DFT results

orthorhombic Zr5Al3C2 in Cmcm was studied in DFT-r2SCAN, where its volume equals 17.3 Å³ per atom.
Hf3Si8 in Pmn21 (no spin) was studied in DFT-r2SCAN, where its volume equals 18.4 Å³ per atom.
Within DFT-HSE06, monoclinic SrCoO2F in P2_1/m is found to have a volume of 14.6 Å³ per atom.
trigonal Ag3SbO3 in P-3 was studied in r2SCAN+rVV10, where its volume equals 14.8 Å³ per atom.